Calculated properties

- germanium-I, complex formed by a monovacancy and the fluorine interstitial, at the measured lattice, charge -2, spin 1/2, about C1 symmetry, nucleus: Ge with 4 Ge at 2.46 to 2.49 Å, 4.26 Å from the atom with the most spin: HSE06 (remark: probably depends on the cell's size; sensitive to the k-mesh; the isotropic part lacks core polarization) smallest-magnitude principal value of the ⁷³Ge hyperfine tensor -9.42 MHz, ⁷³Ge hyperfine principal value A_2 (ordered by magnitude) -9.76 MHz, largest-magnitude principal value of the ⁷³Ge hyperfine tensor -15.5 MHz
- zinc-blende Si0.5Ge0.5, substitutional nitrogen on the silicon site, an ordered alloy, charge 0, spin 1/2, about Td symmetry, nucleus: Ge with 4 Si at 2.40 to 2.41 Å, 7.05 Å from the atom with the most spin, mean of 12 alike: HSE06 (remark: rough, as it's sensitive to the k-mesh; the isotropic part lacks core polarization) smallest-magnitude principal value of the ⁷³Ge hyperfine tensor -4.16 MHz, ⁷³Ge hyperfine principal value A_2 (ordered by magnitude) -4.17 MHz, largest-magnitude principal value of the ⁷³Ge hyperfine tensor -4.24 MHz